| crystal | space group | system | method | remark | shortest O-Ti distance (the lower of its 2 distinct values) [Å] | shortest O-Ti distance (the higher of its 2 distinct values) [Å] |
|---|---|---|---|---|---|---|
| TiO2(1 1 1) surface | P4_2/mnm, tetragonal | rutile-type structure, 15.3 Å slab, relaxed in the 1×1 cell, a corrugated cut whose sides interlock by 0.24 Å, with O outermost on both sides, on one of the slab's two faces, for the outermost O atom | r²SCAN | may depend on the slab's thickness; the clean faces are a reconstruction, which may need heat to form | 1.605 | 1.812 |